AlSb (F-43m), Li_Al center by r²SCAN+rVV10 -> net atomic charge of Li from Bader analysis, defect charge state -2 0.84 e
In4AsP3 (P-43m), Li_i center, an ordered alloy by r²SCAN+rVV10 -> net atomic charge of Li from Bader analysis, defect charge state +1 0.87 e
rhombohedral YOF (R-3m), Li_i center by r2SCAN -> net atomic charge of Li from Bader analysis, defect charge state +1 0.91 e
rhombohedral AlLaO3 (R-3c), Li_i center by r2SCAN -> net atomic charge of Li from Bader analysis, defect charge state +1 0.85 e